First-principles data

At the ωB97M-V/C-PCM//B3LYP-D4 with no outer waters level, NH2OH binding to [Ru(NH2OH)2(H2O)4]³⁺ in water (giving [Ru(NH2OH)3(H2O)3]³⁺ + H2O) (ligand, in any protonation state: hydroxylamine) (remark: the same calculation in ωB97M-V/SMD missed its lab check) shows a log10 of the binding constant at 25 °C of 8.4.